Mg$_{4}$SnSb [P4/mmm] was studied in BEEF-vdW (remark: doubtful: it includes the strain energy of another functional's geometry), where its E$_{f}$ equals -0.14 eV/atom.
Within DFT-r2SCAN, the (100) surface of Ba8La [I4/mmm] (19.0 Å film) is found to have an electronic DOS in a window of about ±0.2 eV centered on the Fermi energy of 1.947 states/eV per atom.
an AlVO$_{4}$(0 0 1) slab [C2/m] (d$_{slab}$ = 18.1 Å) was studied in PET-MAD-S 1.6 (machine-learned potential), where its γ$_{surf}$ equals 0.56 J m-2.
The Zr$_{\mathrm{W}}$ defect in body-centered cubic W (1/32 substitution) was studied in revTPSS (remark: doubtful: it includes the strain energy of another functional's geometry), where its substitution energy E$_{sub}$ equals -0.08 eV.
The Vac$_{\mathrm{S}}^{0}$ defect (site 3 of 5) in ordered Hf$_{0.75}$Zr$_{0.25}$S$_{1.25}$Te$_{0.75}$ [Pm] (supercell of 24 atoms) was studied in HSE06+D3(BJ), where its theoretical energy of the lowest unoccupied state relative to the highest occupied state equals 0.000 eV, its net spin magnetization integrated over the cell equals 2 μ_B and its max. atomic spin moment m$_{s}$ equals 0.357 μ_B.
Within HSE06+D3(BJ), a 2D form of Hf$_{2}$VSnSe$_{8}$ [P2/m] (1 monolayer) (remark: not the ground state; doubtful) is found to have a CBM depth below vacuum of 5.42 eV.
The As$_{\mathrm{Se}}$ defect in Zn$_{3}$SSe$_{2}$ [I-4m2] (1/10 substitution) was studied in DFT (LDA) (remark: doubtful: the moment doesn't fit the electron count, so bands are partly filled on this k-mesh), where its net spin magnetization integrated over the cell equals 0.864 μ_B and its max. atomic spin moment m$_{s}$ equals 0.296 μ_B.
Cs$_{2}$TlVSe$_{4}$ [I-42m] was studied in PET-OMAD-S+D3(BJ) (machine-learned potential) (remark: without LO-TO splitting), where its ω$_{max}$(Γ) equals 384 cm⁻¹.